Calculated properties

[DD-PBE0 on HSE06 geometries] alpha-gallium nitride, Mg–P defect pair (Mg(Ga)–P(N)), charge 0, spin 1/2, about C3v symmetry, nucleus: Ga with 4 N at 1.91 to 1.96 Å, 3.74 Å from the atom with the most spin, mean of 6 alike (remark: the isotropic part lacks core polarization): A_iso(⁶⁹Ga) = -7.83 MHz, Ga-69 dipolar hyperfine constant A_dip (A∥ = A_iso + 2A_dip) = 0.26 MHz
[PBEsol on HSE06 geometries] β-gallium oxide, Fe–Mg defect pair (Fe(Ga)–Mg(Ga)), charge -1, spin 5/2, on the Ga site with 6 O at a mean 2.00 Å and the Ga site with 6 O at a mean 2.00 Å, about C1 symmetry, nucleus: Ga with 4 O at 1.81 to 1.87 Å, 3.26 Å from the atom with the most spin (remark: the isotropic part lacks core polarization): A_iso(⁶⁹Ga) = 15.9 MHz, Ga-69 dipolar hyperfine constant A_dip (A∥ = A_iso + 2A_dip) = 1.26 MHz